Simulation summary

formula; space group; theory; E_f [eV atom⁻¹]
hexagonal NiCuZn4; P6/mmm; SevenNet-0 (machine-learned potential); -0.12